Calculated properties

| crystal | case | method | remark | thermochemical threshold energy at 0 K [eV] |
|---|---|---|---|---|
| gas-phase dissociative ionization e⁻ + tBu-dad → (CH3)3CNCHCNC(CH3)3 + H⁺ + 2 e⁻ | parent molecule: 1,4-di-tert-butyl-1,4-diazabutadiene | r²SCAN-D4//ωB97X-D3(BJ) | - | 17.32 |
| the gas-phase dissociative ionization e⁻ + (CH2SiH2)3 → C3H11Si3⁺ (SMILES [CH]1[SiH2]C[SiH2]C[SiH2]1) (rearranged) + H + 2 e⁻ | parent molecule: 1,3,5-trisilacyclohexane | CCSD(T)//ωB97X-D3(BJ) | not checked against measurements | 10.12 |
| the gas-phase dissociative ionization e⁻ + BiBr → Bi + Br⁺ + 2 e⁻ | - | r²SCAN-D4//ωB97X-D3(BJ) | not checked against measurements | 14.56 |
| gas-phase dissociative electron attachment e⁻ + Nb(NtBu)H2 → Nb(NtBu)H⁻ + H | - | ωB97M-V//ωB97X-D3(BJ) | not checked against measurements; a ground state's spin is unsure | 2.20 |
| electron-attachment-induced fragmentation of gaseous Ni(OAc) into OAc⁻ and a neutral nickel atom | - | CCSD(T)//ωB97X-D3(BJ) | not checked against measurements | 1.03 |
| the gas-phase dissociative electron attachment e⁻ + AsHCl2 → AsCl2⁻ + H | - | ωB97M-V//ωB97X-D3(BJ) | not checked against measurements; a ground state's spin is unsure | 0.97 |
| gas-phase dissociative ionization e⁻ + RhCp(thf) → RhCp⁺ + THF + 2 e⁻ | thf: tetrahydrofuran | PBE0-D3(BJ)//ωB97X-D3(BJ) | not checked against measurements | 7.27 |
| reaction InCl2(NH3)(g) + e⁻ → InCl(NH3)⁻(g, weakly bound fragment complex) + Cl(g) | - | r²SCAN-D4//ωB97X-D3(BJ) | not checked against measurements | 2.19 |
| the gas-phase dissociative electron attachment e⁻ + WCpH → WH + Cp⁻ | - | r²SCAN-D4//ωB97X-D3(BJ) | not checked against measurements | 2.18 |
| gas-phase ion-pair formation e⁻ + SiCl3(OSiMe3) → SiCl3⁻ + OSiMe3⁺ (rearranged) + e⁻ | - | B2GP-PLYP-D3(BJ)//ωB97X-D3(BJ) | not checked against measurements | 8.99 |
| gas-phase dissociative electron attachment e⁻ + VCl3(NMe2) → VCl2(NMe2)⁻ + Cl | - | ωB97M-V//ωB97X-D3(BJ) | not checked against measurements | 1.29 |
| fragmentation of an isolated SnH2(CF3) molecule into SnH2⁻ and CF3 upon electron attachment | - | r²SCAN-D4//ωB97X-D3(BJ) | not checked against measurements | 0.30 |